DFT results

At the DFT (PBEsol) level, monoclinic cadmium metastannate (CdSnO3) (C2/m) shows a mean bond length between the Cd site and its 4 nearest neighbours of 2.205 Å.
At the DFT (PBEsol) level, Cd4S3Se (Pm) shows a mean bond length between the Cd site and its 4 nearest neighbours of 2.555 Å.
According to DFT (PBE), monoclinic Ag4CdO4Sr (C2) has a mean bond length between the Cd site and its 4 nearest neighbours of 2.237 Å.
At the r2SCAN+D3(BJ) level, monoclinic CdO6Sn5 (Pm) shows a mean bond length between the Cd site and its 4 nearest neighbours of 2.274 Å.
At the DFT (PBE) level, monoclinic BeCd3O4 (Cm) shows a mean bond length between the Cd site and its 4 nearest neighbours of 2.219 Å.
At the DFT (PBE) level, monoclinic ordered Cd0.5Zn0.5O (Cm) shows a mean bond length between the Cd site and its 4 nearest neighbours of 2.216 Å.
At the PBE+D3(BJ) level, rhombohedral CdPbSeTe (R3m) (remark: doubtful) shows a mean bond length between the Cd site and its 4 nearest neighbours of 2.813 Å.
At the DFT-LDA level, monoclinic ordered Mg0.375Cd0.625O (Pm) shows a mean bond length between the Cd site and its 4 nearest neighbours of 2.156 Å.
According to DFT-LDA, Cs2Cd2Sb2SeS5 (Cm) has a mean bond length between the Cd site and its 4 nearest neighbours of 2.533 Å.
According to DFT (PBEsol), monoclinic cadmium metavanadate (CdV2O6) (C2/m) has a mean bond length between the Cd site and its 4 nearest neighbours of 2.265 Å.